First-principles data

Crystal & Space group & Case & Functional & Remark & Result \\
\hline
BaSc2Se4O12 & P-1 & Fe substituting for Se (site 2 of 2), 1 in 8 & HSE & - & lattice constant a 5.314 Å; lattice constant b 7.019 Å; lattice constant c 8.162 Å; mean distance from the doped site to its 3 nearest neighbours 1.725 Å; change in volume per atom -1.164 % \\
Fe3Co2Ni7 & Pm & Ag substituting for Ni (site 3 of 4), 1 in 14 & GGA-PBEsol & - & density of states within about 0.4 eV of the Fermi level 0.822 states/eV per atom; spin polarisation near the Fermi level -50.76 %; net spin moment of the cell 30.68 μB; largest spin moment on one atom 2.801 μB \\
MoCo2Ni & I-4m2 & (100) surface, 7.1 Å film & GGA-PBEsol & - & work function 4.76 eV \\
SnAg₃ & P6₃/mmc, no. 194 & neutral nitrogen in an interstitial position, supercell size: 24 atoms & r²SCAN & - & density of states within about 0.4 eV of the Fermi level 0.275 states/eV per atom \\
La2AlSi2 & P4/mbm & - & BEEF-vdW & - & density of states within about 0.4 eV of the Fermi level 0.508 states/eV per atom \\
Cu₄Pd₅(101) surface & I4/mmm, no. 139 & 10.1-Å-thick slab & r²SCAN & - & work function 4.85 eV \\
Sc6CuTe2 & P-62m & I substituting for Te, 1 in 6 & DFT-LDA & - & density of states within about 0.4 eV of the Fermi level 1.136 states/eV per atom \\
CuIr₉V₂ & P4/mmm, no. 123 & neutral iridium monovacancy (site 3 of 4), 48-atom supercell, referenced to the pure elements & GGA-PBEsol & - & formation energy 2.90 eV \\
Ti4Pt3 & R-3 & Hf substituting for Ti (site 2 of 3), 1 in 16 & HSE03 & - & density of states within about 0.4 eV of the Fermi level 0.775 states/eV per atom \\
AgRh₂Zr₂(100) surface & P4/mbm, no. 127 & 11.2-Å-thick slab & GGA-PBEsol & - & work function 3.84 eV \\
Fe3Ni4Ga & I4/mmm & neutral Ga vacancy, 32-atom cell, from the pure elements & N12 & doubtful: it includes the strain energy of another functional's geometry & formation energy 3.00 eV \\
Zr₄GeP₂ & P2₁/m, no. 11 & neutral phosphorus monovacancy, supercell size: 28 atoms & MS-PBEl & - & density of states within about 0.4 eV of the Fermi level 0.537 states/eV per atom \\